| Crystal | Space group | System | Method | Density of electronic states g(E) within roughly 0.4 eV on either side of the Fermi level [states/eV per atom] |
|---|---|---|---|---|
| TiHf₆N₇ | No. 148 | neutral Ti on the Hf site (Ti_{Hf}), 28 atoms/cell | HSE12s | 0.303 |
| Ga₂Zn₂Pt₂Sc | No. 166 | neutral Zn on the Sc site (Zn_{Sc}), 28 atoms/cell | r2SCAN meta-GGA | 0.362 |
| Ti4VC2N3 | R3m | Sn substituting for Ti (site 1 of 4), 1 in 16 | r2SCAN meta-GGA | 0.382 |
| ZnAg₂GeTe₄ | No. 121 | Bi on the Te site (Bi_{Te}), site fraction 1/16 | HSE06 hybrid DFT | 0.131 |